DFT results

## (111)-oriented bixbyite Y2O3 hydroxylated to 3.1 bridging OH per nm² and then covered with 2.1 adsorbed HCl per nm², 1.94 nm² supercell
r²SCAN+rVV10 results
remark: a rebuilt layer, which a real surface needn't reach; from a provisional projection
mean Cl-Y ICOHP (added Cl bonded to 3 Y): -2.02 eV
mean Cl-Y bond order ICOBI (added Cl bonded to 3 Y): 0.29